DFT results

Task: estimate the DFT (PBE) result for a (110)-oriented thortveitite-type indium germanate surface [C2/m] (5.3 Å film).
Answer: E_vac − E_CBM 5.84 eV

Task: estimate the DFT (PBEsol) result for a (010)-oriented Ga2InSb3 surface [Cm] (6.7 Å film).
Answer: ionization potential (IP) 4.53 eV

Q: What does r2SCAN meta-GGA give for a neutral Cs vacancy in Cs2PtC2 [P-3m1] (30-atom cell)?
A: The computed widest gap in the density of states around EF is 1.408 eV and the computed energy of the lowest unoccupied state relative to the highest occupied state is 0.000 eV.

Q: What does DFT (PBE) give for a (110)-oriented cubic mercury telluride surface [F-43m] (6.9 Å film) (remark: doubtful: it includes the strain energy of another functional's geometry)?
A: The surface energy per unit area is 0.12 J m-2.

Q: What does DFT (PBE) give for gallium-site mercury (site 1 of 2) in AlGa2Sc3N6 [P3m1] (1 in 6) (remark: doubtful: the moment doesn't fit the electron count, so bands are partly filled on this k-mesh)?
A: The total magnetic moment per cell is 0.750 Bohr magnetons and the highest spin magnetic moment among all atomic sites is 0.105 Bohr magnetons.

Q: What does vdW-DF-cx give for Li4BaP2 [I41/amd]?
A: The hole effective mass (harmonic mean over directions) is 2.975 m0.

Task: estimate the MS2 result for tellurium-site bismuth (site 3 of 6) in ordered MoSe0.5Te1.5 [Pm] (16.7% Bi).
Answer: density of states N(E) averaged over approximately EF ± 0.4 eV 0.425 states/eV per atom

Task: estimate the MACE-MPA-0 (machine-learned potential) result for neutral antisite lead on the bismuth sublattice (site 1 of 2) in kochkarite (Bi4PbTe7) (36-atom cell, from the pure elements) (remark: doubtful: it includes the strain energy of another functional's geometry).
Answer: defect formation energy -0.16 eV

Task: estimate the DFT (PBEsol) result for niobium-site bismuth (site 1 of 2) in ordered Ta0.5Nb0.5N [P-6m2] (1 in 12).
Answer: a-axis lattice constant 2.943 Å, lattice constant c 17.32 Å, avg. dopant–NN distance (6 neighbors) 2.406 Å and per-atom volume change ΔV/V0 1.662 %

Task: estimate the r2SCAN meta-GGA result for neutral antisite magnesium on the silver sublattice in AuAg3Mg4 [Im-3m] (64-atom cell).
Answer: mean radial displacement of the defect's first coordination shell (positive outward) 0.084 Å and greatest distance moved by any host atom 0.153 Å

Q: What does PBE+D3(BJ) give for a two-dimensional (2D) nanosheet of Ga2In2SSe3 [Cm] (2 layers) (remark: doubtful)?
A: The E_vac − E_CBM is 4.34 eV.

Task: estimate the HSE06 hybrid DFT result for a (11-20)-oriented Al2CS surface [R3m] (10.4 Å film).
Answer: E_vac − E_CBM 3.54 eV

Task: estimate the DFT (PBEsol) result for a neutral missing lithium atom in LiH (lithium hydride) [Fm-3m] (54-atom cell).
Answer: mean radial displacement of the defect's first coordination shell (positive outward) 0.124 Å and greatest distance moved by any host atom 0.124 Å

Q: What does HSEsol give for a (11-20)-oriented Al3NPAs surface [P3m1] (7.3 Å film)?
A: The ionization potential (IP) is 5.77 eV.

Task: estimate the DFT (PBEsol) result for Sc4CdZnO8 [R3m].
Answer: mass density 4.579 g/cc, average nearest-neighbor distance 2.021 Å, a-axis lattice constant 6.296 Å, lattice constant c 15.39 Å, mean Cd–neighbor distance (4 nearest neighbors) 2.304 Å and mean Zn–neighbor distance (4 nearest neighbors) 2.025 Å

Task: estimate the DFT (PBEsol) result for gallium-site germanium in GaIn2Sb3 [Cm] (1 in 5) (remark: doubtful).
Answer: substitution energy 0.69 eV

Q: What does PBE+D3(BJ) give for molybdenum-site rhenium in MoTaS4 [P-6m2] (1 in 4)?
A: The a-axis lattice constant is 3.220 Å, the lattice constant c is 11.87 Å, the avg. dopant–NN distance (6 neighbors) is 2.399 Å and the per-atom volume change ΔV/V0 is -1.686 %.

Q: What does r2SCAN meta-GGA give for a (100)-oriented ZrHfN surface [Pmn21] (4.9 Å film) (remark: doubtful: it includes the strain energy of another functional's geometry)?
A: The surface energy per unit area is 2.41 J m-2.

Task: estimate the PET-OMAD-S (machine-learned potential) result for Cs3TlPb4Br12 [Pm].
Answer: Debye temperature (elastic) 109.7 K

Task: estimate the DFT (PBE) result for the (110) surface of TiNbRu2 [Fm-3m] (8.8 Å film).
Answer: E_vac − EF 4.44 eV

Q: What does MACE-MPA-0 (machine-learned potential) give for neutral antisite cobalt on the nickel sublattice in NiPtCo [P3m1] (27-atom cell, from the pure elements)?
A: The defect formation energy is 0.00 eV.

Task: estimate the PBE+D3(BJ) result for a neutral missing gallium atom (site 5 of 5) in AlGa5N3P3 [P3m1] (48-atom cell, from the pure elements) (remark: doubtful: it includes the strain energy of another functional's geometry).
Answer: defect formation energy 4.55 eV

Q: What does DFT-LDA give for a two-dimensional (2D) nanosheet of 4H-gallium selenide (2 layers)?
A: The E_vac − E_CBM is 4.26 eV.
In the lab, GaSe (phase not stated) shows an electron affinity of 3.35 eV.

Task: estimate the PBE+rVV10L result for a (100)-cut slab of ordered Ta0.5Nb0.5 (about 10 Å thick ({100} on the underlying cubic axes), with Ti for the outermost Nb).
Answer: E_vac − EF 3.62 eV